{"formula": "MgGeN2", "sg": "P3m1", "case": "Si-on-Ge substitution, 1 in 9", "xc": "DFT-LDA", "remark": "doubtful: it includes the strain energy of another functional's geometry", "substitution energy E_sub [eV]": -1.98}
{"formula": "BiSb3Se2Te4", "sg": "Cm", "xc": "PBE+D4", "E_form [eV atom⁻¹]": -0.21}
{"formula": "Ge3Si3N8", "sg": "R3", "case": "neutral N vacancy (next to 2 Ge and 1 Si), 28-atom cell", "xc": "vdW-DF-cx", "remark": "doubtful: the moment doesn't fit the electron count, so bands are partly filled on this k-mesh", "calculated widest gap in the density of states around EF [eV]": 0.920, "calculated highest occupied to lowest unoccupied eigenvalue gap [eV]": 0.000}
{"formula": "Ge2CSi7", "sg": "Cm", "xc": "DFT (PBE)", "average distance between Ge and its 4 nearest neighbours [Å]": 2.393, "average distance between C and its 4 nearest neighbours [Å]": 2.027}
{"formula": "HfZr2SnS8", "sg": "Cm", "case": "two-dimensional crystal, 1 layer", "xc": "r2SCAN+rVV10", "ionization potential (IP) [eV]": 6.87}
{"formula": "TlI", "sg": "I4/mmm", "case": "Cd-on-Tl substitution, under +1% of biaxial strain in the (001) plane, 1 in 16", "xc": "r2SCAN+rVV10", "total spin magnetic moment of the cell [μB]": 1, "largest on-site spin moment [μB]": 0.445}
{"formula": "InAs", "case": "thin (110)-oriented layer, about 11 Å thick", "xc": "HSE06 hybrid DFT", "calculated min. direct gap [eV]": 1.312}
{"formula": "In2Ga2SbAs3", "sg": "R3m", "case": "neutral Ga antisite on the As site (next to 3 Ga and 1 In), 32-atom cell, from the pure elements", "xc": "PET-MAD-S 1.6 (machine-learned potential)", "energy of formation [eV]": 1.55}
{"formula": "MgSiO3 ilmenite", "case": "(0001)-oriented surface, 4.6 Å film", "xc": "PBEsol+D3", "electron affinity (EA) [eV]": 1.03}
{"formula": "MgAl2", "sg": "Cmmm", "case": "(0 1 0)-oriented surface, 6.3 Å film", "xc": "DFT (PBE)", "mean NN distance [Å]": 2.877, "vertical distance between the film's topmost and bottommost nuclei [Å]": 4.500, "shortest interatomic distance [Å]": 2.827}
{"formula": "Ga2AlB2P5", "sg": "R3m", "case": "(11-20)-oriented surface, 7.2 Å film", "xc": "r2SCAN meta-GGA", "remark": "doubtful: it includes the strain energy of another functional's geometry", "E_surf [J/m2]": 0.71}
{"formula": "GaAlN2", "sg": "R3m", "case": "(11-20)-oriented surface, 7.8 Å film", "xc": "DFT (PBEsol)", "E_surf [J/m2]": 2.19}
{"formula": "AuCuSn2", "sg": "P-3m1", "case": "(10-10) surface, 7.5 Å film", "xc": "PET-MAD-S 1.6 (machine-learned potential)", "E_surf [J/m2]": 0.78}
{"formula": "BaGa5", "sg": "P6/mmm", "xc": "PET-OMAD-S (machine-learned potential)", "E_form [eV atom⁻¹]": -0.29}
{"formula": "Zr2CoP", "sg": "P21/m", "case": "(0 1 0)-oriented surface, 5.5 Å film", "xc": "DFT (PBE)", "electronic DOS in a window of about ±0.2 eV centered on the Fermi energy [states/eV per atom]": 1.025}
{"formula": "Rb2LiAu3", "sg": "P-3m1", "xc": "PET-MAD-S 1.6 (machine-learned potential)", "remark": "doubtful: the cell and its end members may not have kept one structure", "enthalpy of mixing ΔH_mix from the Pm-3m end members RbAu and LiAu [meV/atom]": 43.92}
{"formula": "TiVO4", "sg": "I-4m2", "xc": "PET-OMat-S (machine-learned potential)", "mean atomic volume [Å^3/atom]": 11.6}
{"formula": "CsCaBr3", "sg": "P63/mmc", "case": "neutral Br vacancy, 30-atom cell", "xc": "r2SCAN meta-GGA", "mean radial shift ⟨Δr⟩ of the defect's first neighbours (negative if inward) [Å]": -0.089, "displacement d_max of the most displaced host atom [Å]": 0.298}
{"formula": "Ge3Si5", "sg": "P3m1", "case": "neutral Ge vacancy (site 1 of 3), 32-atom cell", "xc": "r2SCAN meta-GGA", "remark": "doubtful", "total spin magnetic moment of the cell [μB]": 0.111, "largest on-site spin moment [μB]": 0.054}
{"formula": "Cu3TaSe2S2", "sg": "Cmm2", "xc": "DFT (PBE)", "average electronic part of the relative permittivity": 6.428, "mean long-wavelength refractive index": 2.535}
{"formula": "Na8TeSeO10", "sg": "P1", "xc": "DFT (PBE)", "crystal density [g/cm3]": 3.661, "mean NN distance [Å]": 2.071, "lattice constant a [Å]": 5.733, "b [Å]": 5.765, "unit cell dimension c [Å]": 8.542, "average distance between Te and its 6 nearest neighbours [Å]": 1.991}
{"formula": "In3AlGa2N6", "sg": "P31m", "xc": "DFT (PBE)", "directional harmonic mean hole mass ⟨1/mh*⟩⁻¹ [m_e]": 0.266}
{"formula": "AgPb", "sg": "Pm-3m", "case": "neutral C interstitial, 32-atom cell, Ag-rich", "xc": "PET-MAD-S 1.6 (machine-learned potential)", "energy of formation [eV]": 2.73}
{"formula": "Si4CGe3", "sg": "Amm2", "case": "Bi-on-Si substitution (next to 2 C), 1 in 16", "xc": "DFT (PBE)", "electronic DOS in a window of about ±0.4 eV centered on the Fermi energy [states/eV per atom]": 0.144}